amorphous SiO2 with 1.4 free OH per nm², etch step (*O)3Si(OH) + HF(g) → (*O)2SiF(OH) + *OH (HF breaking the Si-O back bond), at the Si that starts bonded to O at 1.62, O at 1.64, O at 1.64 and O at 1.66 Å, whose 1.64 Å bond breaks, 1.45 nm² cell / HSE06-D3(BJ)//r2SCAN+rVV10 (remark: r2SCAN+rVV10 missed its lab check on barriers; one patch of a glass that a learned potential made; one site of one small amorphous model; the surface is metastable, as it has a lower form) / transition-state energy (relative to the separated reactants) 0.65 eV / reverse barrier 0.61 eV